[HSE] chromium gallium carbide (Cr2GaC) (C2/m, #12): theoretical band gap = 0.00 eV; vs measured: Cr2GaC (Cr2AlC type, P63/mmc): band gap 0 eV (a metal, no gap)
[PBEsol+DMFT] TiSi2C3 (P3m1), -0.5% biaxial strain in the (10-10) plane: theoretical band gap = 1.26 eV